{"compound": "α-Al₂O₃", "system": "complex of oxygen-site carbon and oxygen-site carbon, charge +2, atom: Al with 4 O at 1.73 to 2.16 Å and 2 C at 2.06 to 2.07 Å, 2.1 Å from the defect", "method": "r2SCAN ΔSCF", "remark": "such values missed their lab check, which had only other elements", "Al 2p core-level shift relative to the perfect crystal [eV]": 0.98, "initial-state Al 2p binding-energy shift with respect to the pristine crystal [eV]": 1.13, "final-state term of the Al 2p CLS (referenced to the defect-free bulk) [eV]": -0.15}